DFT results

WPtSi in No. 62
functional: DFT-PBEsol
lowest optical-branch frequency at the BZ center (negative for an imaginary mode): 69.43 cm^-1

SbGaAs2 in P3m1
functional: PBE+D3(BJ)
lowest optical-branch frequency at the BZ center (negative for an imaginary mode): 18.35 cm^-1